r2SCAN+rVV10 predicts that a single Au adatom on Al(111) with both in-plane lattice constants reduced by 1.5% has a d_TS(ad–Al), shortest, lowest-barrier hop of 2.44 Å, a perpendicular height at the transition state for the most favourable hop, referenced to the clean surface's highest atom of 1.76 Å and an unsigned Hirshfeld spin moment of the adatom in the transition state for the easiest hop of 0.00 μB.